formula & symmetry & system & theory & result \\
\hline
NaSnSbO$_{3}$ & P2$_{1}$3 & - & r2SCAN & total magnetic moment per atom 0.00 μB per atom \\
Sr$_{5}$Ir$_{4}$As$_{4}$Br$_{2}$F$_{4}$ & P4/nmm & - & r2SCAN+rVV10 & formation energy from the elements -2.13 eV atom⁻¹ \\
Ba$_{10}$Au$_{3}$I$_{17}$ & P2$_{1}$/m & (102) surface & r2SCAN+rVV10 & ionisation energy 4.89 eV \\
FrSm$_{63}$ & Fm$\bar{3}$m & - & r2SCAN & mass density 7.34 g cm⁻³; density of states at the Fermi level 1.27 per eV per atom \\
AgBi$_{2}$Te$_{4}$ & R$\bar{3}$m & orbitals: Ag Bi Te & r2SCAN+rVV10 & Ag s-orbital weight at E$_{F}$ in the free-standing layer 0.00 %; relative Ag d orbital weight at the Fermi energy of a free-standing single layer 7 %; Bi s-orbital weight at E$_{F}$ in the free-standing layer 5 %; Bi-p fraction of N(E$_{F}$) for the isolated layer 3 %; Te s-orbital weight at E$_{F}$ in the free-standing layer 1 %; Te-p fraction of N(E$_{F}$) for the isolated layer 82 % \\
MnCo$_{4}$Ge$_{6}$ & I$\bar{4}$2m & (111) surface & r2SCAN & specific surface energy 1.43 J m-2 \\
Ba4Sn3O10 & Cmce & K on Ba's site & r2SCAN, against HSE06's band edges & ionisation energy of the defect's deepest level with respect to the closer band edge 1.09 eV; dopant acceptor ionization energy E$_{A}$ − E$_{V}$ 1.09 eV \\
Ni$_{6}$Cr$_{2}$O$_{9}$ & P$\bar{3}$1m & - & HSE06 & formation energy from the elements -1.70 eV atom⁻¹ \\